r2SCAN predicts that GaHf2N (#194) has a formation energy of -1.22 eV/atom.